{"formula": "YNi5Zn7", "sg": "Imm2", "xc": "r2SCAN", "energy of formation [eV/atom]": -0.30}
{"formula": "Ge2P2Se6", "sg": "Pc", "xc": "r2SCAN+rVV10 shifted to the HSE06 gap", "refractive index at long wavelengths": 2.93, "electronic permittivity": 8.56, "refractive index at 589 nm": 3.31, "birefringence at long wavelengths": 0.145, "birefringence at 589 nm": 0.241, "onset of direct absorption at 1 per μm [eV]": 2.38}
{"formula": "RhPtCu2", "sg": "C2/m", "xc": "r2SCAN", "sizes of spin moments (with spin-orbit coupling, Rh) [μB]": 0.16}
{"formula": "CsMn2PdBr8", "sg": "P-1", "xc": "r2SCAN+U+rVV10", "mean Bader charge (Cs) [e]": 0.85, "mean Bader charge (Mn) [e]": 1.31, "mean Bader charge (Pd) [e]": 0.67, "mean Bader charge (Br) [e]": -0.52}
{"formula": "K2NaCdBr5", "sg": "Cmc2_1", "xc": "r2SCAN+SOC", "valence spin splitting [meV]": 17, "conduction spin splitting [meV]": 0.00, "conduction spin splitting coefficient α [eV Å]": 0.07}
{"formula": "In2Sn2S5", "sg": "C2/m", "xc": "r2SCAN+rVV10", "field gradient Vzz (In) [×10²¹ V/m²]": 13.2, "field gradient's asymmetry (In)": 0.72, "quadrupole coupling size (In) [MHz]": 246, "highest NQR line (In) [MHz]": 39.2, "field gradient Vzz (Sn) [×10²¹ V/m²]": -7.95, "field gradient's asymmetry (Sn)": 0.09}
{"formula": "Sc4BBr3Cl2", "sg": "C2/m", "xc": "r2SCAN", "width of hyperbolic range [eV]": 0.55, "mean interband ε2 from 800 to 2500 nm": 1.4}
{"formula": "CuU3O10", "sg": "P-1", "xc": "r2SCAN", "electron mass (along c) [m_e]": 3.2}
{"formula": "K2GeTeS2", "sg": "C2/m", "xc": "r2SCAN+rVV10", "energy of formation [eV/atom]": -0.98}
{"formula": "Y2RuIrIn", "sg": "Imm2", "xc": "r2SCAN", "energy of formation [eV/atom]": -0.66}
{"formula": "Ca2Pt3AuGa4", "sg": "P-4m2", "xc": "r2SCAN", "interband ε2 (3 eV)": 5.3, "interband ε2 (5 eV)": 6.0}
{"formula": "UPd2P2", "sg": "P-3m1", "xc": "r2SCAN", "states at Fermi level with spin-orbit coupling [per eV per atom]": 0.67}
{"formula": "AgAu5Sb", "sg": "P4/mmm", "xc": "r2SCAN", "nearest neighbours (Au–Sb) [Å]": 2.86, "nearest neighbours (Ag–Au) [Å]": 2.90}
{"formula": "Co5MnSe8", "sg": "F-43m", "xc": "r2SCAN", "electrons per atom (filled shells, Co 3d)": 7.7, "band centre from the valence band top (filled shells, Co 3d) [eV]": -1.76, "electrons per atom (filled shells, Mn 3d)": 5.4, "band centre from the valence band top (filled shells, Mn 3d) [eV]": -3.07, "electrons per atom (filled shells, Se 4p)": 4.6, "band centre from the valence band top (filled shells, Se 4p) [eV]": -3.57}
{"formula": "CrFe2Rh2", "sg": "C2/c", "xc": "r2SCAN", "states at the Fermi level per eV per atom of its element (Cr 3d)": 0.52, "states at the Fermi level per eV per atom of its element (Fe 3d)": 0.67, "states at the Fermi level per eV per atom of its element (Rh 4d)": 0.39}
{"formula": "TlAg2ZrBr8", "sg": "P2/m", "xc": "r2SCAN+rVV10", "nearest neighbours (Zr–Br) [Å]": 2.63, "nearest neighbours (Ag–Br) [Å]": 2.74, "nearest neighbours (Tl–Br) [Å]": 2.82}